Calculated properties

NiGe (space group Pnma), mode I cleavage on (001), MnP prototype, lattice parameters ordered b < a < c
functional: r²SCAN
remark: this method missed its lab check; leaves out plastic flow and lattice trapping
Griffith K_Ic for the least tough crack-front direction: 0.72 MPa m^0.5
ideally brittle (Griffith) mode I toughness, maximised over crack front orientation: 0.78 MPa m^0.5

short-circuited capacitor of tetragonal P4mm PbTiO3 (001) between a SrO-terminated SrRuO3(001) bottom electrode and an Al(001) top electrode, 17 cation planes, TiO2-terminated, cubic perovskite SrRuO3 and fcc Al electrodes strained to the film, abrupt single-domain model, P down, planes numbered from the top interface
functional: r²SCAN+rVV10
remark: not checked against measurements; an electrode reconstructed
layer-averaged cation Bader charge (cation layer 7): 2.28 e
layer-averaged cation Bader charge (cation layer 8): 1.42 e
layer-averaged cation Bader charge (cation layer 9): 2.28 e
layer-averaged cation Bader charge (cation layer 10): 1.43 e
layer-averaged cation Bader charge (cation layer 11): 2.28 e
layer-averaged cation Bader charge (cation layer 12): 1.43 e

monoclinic HfO2(001) on amorphous SiO2, O atom (bonded to 2 Si at 1.60 to 1.61 Å with an angle of 138°; 5.3 Å from the defect's centre; 4.5 Å into the amorphous SiO2 from the interface) at an O vacancy (charge 0; 2.0 Å into the amorphous SiO2 from the interface) in a stack
functional: r²SCAN ΔSCF on HSE06 geometries
remark: atoms' shifts narrowly missed their lab check; one small model of the interface
O 1s core-level shift relative to the same atom in the defect-free structure: -0.12 eV

reaction Ru(CH2CHCH2)2(cod)* + O* → Ru(CH2CHCH2)(cod)* + CH2CHCH2O* on Ru(0001) precovered with 7.5 O per nm², 1.59 nm² cell, cod: 1,5-cyclooctadiene
functional: RPBE//rev-vdW-DF2
remark: the barrier may be too high, as the path starts above the reactants' lowest state; only an estimate, as no saddle converged
energy barrier measured from the isolated adsorbed reactants: 2.06 eV

Al8SbAs7 (space group F-43m), F on Sb's site, an ordered alloy
functional: r²SCAN with HSE06 band edges
remark: a further charge may be stable
q_max (stable charge states): 2 e
lowest value of q among the stable charge states: 0.00 e

the reactant complex of the gas-phase ligand exchange GeH3Cl + AlH3 → GeH4 + AlH2Cl, singlet
functional: ωB97X-D3(BJ)
Ge–Cl distance (bond broken in the reaction): 2.20 angstrom
Ge-Cl Mayer bond order (bond broken by the reaction): 0.83
Al–H distance (bond broken in the reaction): 1.60 angstrom
Al-H Mayer bond order (bond broken by the reaction): 0.91
Ge–H distance (bond formed in the reaction): 2.95 angstrom
MBO(Ge–H) for the bond formed during the reaction: 0.04

interstitial O near the interface of Al2O3 on cation-terminated In0.5Ga0.5As(001), 5.8 Å into the amorphous Al2O3 from interface 1, the upper cation-terminated (001) face of In0.5Ga0.5As against Al2O3, bonded to 2 Al + 1 O at charge 0, bonded to 3 Al at charge -2
functional: HISS
remark: one site in one model; shallow levels aren't counted; includes a wider rearrangement of the stack
defect charge q stable over the whole In0.5Ga0.5As bandgap: -2 e

GaN, substitutional Fe impurity at the Ga site next to a substitutional O impurity at the N site, charge +1, spin 5/2, about Cs symmetry, nucleus: Ga with 4 N at 1.94 to 1.95 Å, 3.2 Å from the atom with the most spin, mean of 2 alike
functional: DD-PBE0 on HSE06 geometries
remark: the isotropic part lacks core polarization
Fermi contact term for ⁶⁹Ga: 7.21 MHz
⁶⁹Ga anisotropic hyperfine parameter b (A∥ = a + 2b): 1.23 MHz

HfF4 (-111) surface, reaction HfH* + F* + H2(g) → HfH2* + HF(g) at a top Hf atom (originally bonded to 6 F), 1.78 nm^2 surface supercell
functional: r²SCAN+rVV10
remark: not checked against measurements
ΔE_rxn for the ligand-uptake step: 2.16 eV

wurtzite Zn0.67Mg0.33O with 4.17% of the anions replaced by Se, σ = 0, Zn32Mg16O46Se2 SQS (one configuration), lowest path found for P reversal of 48 f.u., no constraint on the path
functional: r²SCAN+rVV10
remark: not checked against measurements
polarization switching barrier: 57.7 meV per formula unit

shorted capacitor of wurtzite Al0.67Sc0.33N (0001) on Mo(110) and under Ti-ended TiN(111), 8 cation planes thick, ordered alloy with zigzag chains of the rarer cation, bcc Mo and rock-salt TiN strained to fit the film, abrupt single-domain model, polarized away from the top interface, planes counted from the interface that the polarization points away from
functional: r²SCAN+rVV10
remark: not checked against measurements; the top electrode is strained by up to 5.6%
electronic density of states D(EF) in cation layer 7: 0.012 per eV per cation
electronic density of states D(EF) in cation layer 8: 0.054 per eV per cation

gaseous Al(OMe)2, name: dimethoxoaluminium
functional: G0W0@ωB97X-D3(BJ)//ωB97X-D3(BJ)
remark: not checked against measurements
binding energy of the occupied level numbered 1 from the HOMO, degenerate sets counted once: 8.4 eV
binding energy of the occupied level numbered 2 from the HOMO, degenerate sets counted once: 10.6 eV
binding energy of the occupied level numbered 3 from the HOMO, degenerate sets counted once: 11.1 eV
binding energy of the occupied level numbered 4 from the HOMO, degenerate sets counted once: 11.5 eV
binding energy of the occupied level numbered 5 from the HOMO, degenerate sets counted once: 15.1 eV
binding energy of the occupied level numbered 6 from the HOMO, degenerate sets counted once: 15.3 eV